DFT results

According to r²SCAN+U+rVV10, VF2 (space group Pa-3) has a ρ of 4.39 g cm⁻³ and an E_hull (compound itself excluded from the hull) of -140 meV atom⁻¹. As measured, VF2 (P42/mnm) has a density of 3.96 g/cm³ (293 K).
According to HSE06, Pb2ZnF6 (space group Cmce) has a calculated smallest direct gap of 6.13 eV, a ρ of 7.84 g cm⁻³ and an E_hull (compound itself excluded from the hull) of 27 meV atom⁻¹.
At the r2SCAN level, KAuTe (space group Cmme, No. 67) shows a magnetic moment of 0.00 μB per atom.
At the r2SCAN level, TiPtAl (space group P63/mmc) shows a largest atomic magnetic moment of 0.40 μ_B, a magnetic polarization J of 0.00 T, a Fermi-level spin polarization magnitude of 0.0 % and a ferromagnetic stabilization energy relative to the lowest competing magnetic order of -5 meV per magnetic atom.
At the r2SCAN level, KAsO2 (space group Pbcm, No. 57) shows a formation energy per atom of -1.67 eV atom⁻¹.
At the r²SCAN+rVV10 level, Rb2CoI4 (space group P21/m) shows a formation energy per atom of -1.12 eV atom⁻¹.
According to r2SCAN, VMo2Re (space group Immm) has a magnetic moment of 0.00 μB per atom.
At the r2SCAN level, EuBi2S4 (space group R-3m) (remark: the magnetic order is undecided) shows a largest atomic magnetic moment of 6.75 μ_B, a magnetic polarization J of 0.43 T, a Fermi-level spin polarization magnitude of 82 % and a ferromagnetic stabilization energy relative to the lowest competing magnetic order of 0.0 meV per magnetic atom.
At the r²SCAN+U fit to orders level, NiCrO(PO4) (space group C2/c, No. 15) (transition: Curie) shows a Curie–Weiss temperature Θ_CW from exchange parameters fitted to magnetic orderings of -47 K, a magnon band width W_mag (fit to spin configurations) of 18 meV and a spin stiffness D (fit to magnetic orderings) of 68 meV Å².
At the r²SCAN+rVV10 level, Pa3NbSb5 (space group P63/mcm, No. 193) shows a volume of 24.8 A^3/atom.
According to r2SCAN, perovskite LaWN3 has a modulus of rigidity (G) of 57 GPa and a Young's modulus of 155 GPa.
According to r2SCAN, LiPd2F6 (space group P42nm, No. 102) has a calculated smallest direct gap of 0.65 eV.
According to r2SCAN, Mg2Ti2C (space group P-3m1) has a modulus of rigidity (G) of 52 GPa and a Young's modulus of 129 GPa.
At the r²SCAN+rVV10 level, Se6BrCl2 (space group Cm, No. 8) shows a volume of 26.5 A^3/atom.
According to r2SCAN, Tb3NiAl5 (space group P-62m, No. 189) has a volume of 20.1 A^3/atom.
According to r2SCAN, ZrNi4B2 (space group P42/mnm, No. 136) has a ρ of 7.97 g cm⁻³, an E_hull (compound itself excluded from the hull) of 51 meV atom⁻¹, an atomisation energy per atom of 5.72 eV atom⁻¹ and a total density of states (TDOS) at E_F of 0.61 per eV per atom.
At the HSE06 level, Rb2PbO2F2 (space group Pbam, No. 55) shows a calculated smallest direct gap of 2.58 eV.
At the PBE level, NaLiNb2O6 (space group P2/m, No. 10) shows a calculated smallest direct gap of 1.29 eV.
At the r2SCAN level, Hf2TiO6 (space group P21/c) shows an ε_∞ (r2SCAN) of 5.14.
At the PBE level, V3HC2O2 (space group P-3m1) shows a formation energy per atom of -1.08 eV atom⁻¹.
At the r2SCAN level, CsCuTe (space group Cmcm, No. 63) shows an ε_∞ (r2SCAN) of 4.22.
According to PBE, Sc2Ni2Sn (space group P4/mbm, No. 127) has a bulk modulus of 103 GPa.
At the r2SCAN level, FeIr (space group Pm-3m, No. 221) shows a ρ of 15.41 g cm⁻³, an atomisation energy per atom of 6.09 eV atom⁻¹ and a total density of states (TDOS) at E_F of 0.24 per eV per atom.
At the r²SCAN+rVV10 level, CsMgAlCl6 (space group P312, No. 149) shows a calculated smallest direct gap of 5.73 eV.